Calculated properties

Compound, Symmetry, Case, Method, Result
Mn4GaAl3, No. 47, -, EV93, density of electronic states g(E) within roughly 0.4 eV on either side of the Fermi level 0.557 states/eV per atom; electron spin polarization in an energy window around E_F -36.42 %; largest atomic spin magnetic moment 2.663 Bohr magnetons
BeZn3SeTe3(010) surface, No. 8, 10.3-Å-thick slab, vdW-DF3-opt1, ionization potential (IP) 5.5 eV
Cs2SeF4Cl2, No. 87, "Cl-site O (O_Cl), 1 out of 8", LDA, net spin magnetization integrated over the cell 1 Bohr magnetons; largest atomic spin magnetic moment 0.359 Bohr magnetons
Mg3LaY2Ir3, Amm2, "(010) surface, 12.5 Å film", HSE12, vacuum work function 3.0 eV